DFT results

B$_{2}$AsP (#122) | HSEsol | V/N: 12.3 Å^3/atom
IrThH (#187) | r2SCAN meta-GGA | V/N: 17.4 Å^3/atom
VTi$_{2}$O$_{6}$ (#31) | r²SCAN+U | V/N: 10.3 Å^3/atom
In$_{2}$AsP (#10) | r²SCAN+rVV10 | V/N: 27.1 Å^3/atom